Simulation summary

## an O vacancy near the interface of HfO2/SiO2 on Si(110), 0.9 Å into the amorphous HfO2 from interface 2, the first interface of SiO2 with HfO2, at a site bonded to 3 Hf
r2SCAN meta-GGA results
remark: one site in one model; a metastable level in HSE06; a lower structure may be missing; the same calculation in HSE06 missed its lab check
energy of the +2/+1 charge transition level above the valence-band maximum of silicon: 0.49 eV

## a Si vacancy near the interface of Si4O5N2 on Si(001), 5.0 Å into the Si from interface 2, at a site bonded to 4 Si
HISS results
remark: one site in one model; a metastable level in HSE06; a nearby site is lower; a lower state of another sort isn't counted; the same calculation in HSE06 missed its lab check
energy of the +1/0 charge transition level above the valence-band maximum of silicon: 0.11 eV

## H interstitial near the SiO2–Si(110) interface, 0.1 Å into the Si from interface 2, bonded to 2 Si at charge +1, bonded to 1 Si at charge -1
TASK results
remark: one site in one model; a metastable level in HSE06; the same calculation in HSE06 missed its lab check
energy of the 0/-1 charge transition level above the valence-band maximum of silicon: 0.35 eV

## interstitial H near the interfaces of the Si(001)/SiO2/Hf0.5Zr0.5O2 stack, 1.0 Å into the Si from interface 1, the upper (001) face of Si against SiO2, bonded to 2 Si at charge +1, bonded to 1 Si at charge -1
HISS results
remark: one site in one model; a metastable level in HSE06; a lower state of another sort isn't counted; the same calculation in HSE06 missed its lab check
energy of the +1/0 charge transition level above the valence-band maximum of silicon: 1.34 eV

## H interstitial near the Si3N4–Si(001) interface, 0.5 Å into the Si from interface 1, bonded to 1 N at charge +1, bonded to 2 Si at charge -1
TASK results
remark: one site in one model; the same calculation in HSE06 missed its lab check
energy of the +1/-1 charge transition level above the valence-band maximum of silicon: 0.86 eV

## near-interface N vacancy in Si2N2O/Si(001), 1.7 Å into the amorphous Si2N2O from interface 2, at a site bonded to 3 Si
HSE06 hybrid DFT results
remark: one site in one model; this method missed its lab check
energy of the 0/-1 charge transition level above the valence-band maximum of silicon: 1.07 eV
trap depth below the Si conduction band, 0/-1 transition: 0.06 eV
Fermi level above the amorphous Si2N2O VBM at which charge states 0 and -1 have equal formation energy: 2.79 eV
energy from the 0/-1 transition level up to the amorphous Si2N2O CBM: 2.22 eV

## Si DB (three Si back bonds) with the DB atom replaced by N near the Al2O3/Si(001) interface, 0.9 Å into the Si from interface 1, the upper (001) face of Si against Al2O3
TASK results
remark: one site in one model; one charge is only metastable; the same calculation in HSE06 missed its lab check
energy of the 0/-1 charge transition level above the valence-band maximum of silicon: 1.56 eV
energy of the 0/-2 charge transition level above the valence-band maximum of silicon: 1.35 eV
energy of the -1/-2 charge transition level above the valence-band maximum of silicon: 1.14 eV

## silicon vacancy close to the Si(001)/HfO2 interface, 8.5 Å into the Si from interface 1, the upper (001) face of Si against HfO2, at a site bonded to 4 Si
HISS results
remark: one site in one model; the defect moves or rebonds away from this site; not converged with the cell's size; the same calculation in HSE06 missed its lab check
energy of the 0/-1 charge transition level above the valence-band maximum of silicon: 0.82 eV